Ru (space group P6₃/mmc), atomic oxygen adsorbed on the (0001) surface, unreconstructed vicinal (011̄9) surface, close-packed A-type step (square microfacet), alternating A and B steps, average terrace width 10.5 Å, one O per 8.1 Å of step length, O in an fcc hollow site at the step, bound to 2 terrace and 1 step-foot Ru atoms | DFT-PBEsol | height relative to the unrelaxed step edge: -0.75 Å | lateral position relative to the bulk-terminated step edge (lower-terrace side positive): 3.21 Å | shortest O-Ru interatomic distance: 2.01 Å